TaNbO₅ (Cm, No. 8), (010)-oriented surface, 5.8-Å-thick slab | DFT (PBEsol) | ionization energy 6.20 eV
wurtzite ZnS (P63mc), (10-10) surface, 13.0 Å film | DFT (PBE) | ionization energy 5.86 eV; vs lab value: ZnS (phase not stated): ionisation energy = 7.5 eV (photothreshold)
Hf₂TiSnS₈ (Cm, No. 8), 2D form, N = 2 layers | DFT (r2SCAN) (remark: doubtful) | ionization energy 6.59 eV
ScBiSb₂Se₃Te₃, 2D form | DFT (PBE) (remark: doubtful) | ionization energy 5.59 eV